First-principles data

crystal  symmetry  system  method  remark  formation energy from the elements [eV/atom]
Ni3Fe  Pmmm  -  RPA@PBEsol  doubtful: it includes the strain energy of another functional's geometry  -0.06
Ba<sub>4</sub>Co<sub>2</sub>AuZn  P-6m2  -  r2SCAN  -  0.01
YCr2Ge2  I4/mmm  -  mBEEF  doubtful: it includes the strain energy of another functional's geometry  -0.50
Ti<sub>3</sub>IrPdIn<sub>3</sub>  P-6  -  SevenNet-l3i5 (machine-learned potential)  -  -0.47
In<sub>2</sub>AlAs<sub>3</sub>  Cm  -  PBEsol+D3(BJ)  doubtful: it includes the strain energy of another functional's geometry  -0.19
CsNa<sub>2</sub>Sb  Fm-3m  -  OFR2  -  -0.45
Ta4Mo3  C2/m  -  WC  doubtful: it includes the strain energy of another functional's geometry  -0.17
C<sub>10</sub>H<sub>12</sub>N<sub>2</sub>O<sub>4</sub>  P-1  -  HSE06+D3(BJ)  -  -0.40
Sc3Ga2Al3N8  Cmm2  -  PET-OMAD-S (machine-learned potential)  -  -1.30
V<sub>2</sub>NbCo<sub>3</sub>  P4/mmm  -  HSE06  doubtful: it relaxed to a cell whose proportions differ from the given one's by over 8%  -0.28
Mg<sub>5</sub>SSe<sub>4</sub>  Immm  -  r2SCAN  -  -1.50
Na<sub>3</sub>BrI<sub>2</sub>  P1  P1 configuration, 50% heteroatomic pairs  PBEsol  -  -1.41
MnFe5Pt2  I4/mmm  -  PET-OMat-S (machine-learned potential)  -  -0.07
Co<sub>2</sub>Ag<sub>3</sub>Ru<sub>3</sub>  Amm2  -  PBEsol  -  0.46
HfNb5MoN7  I4mm  -  PBEsol  -  -1.22
Cd<sub>2</sub>Be<sub>2</sub>SeTe<sub>3</sub>  P3m1  -  PBEsol  -  -0.29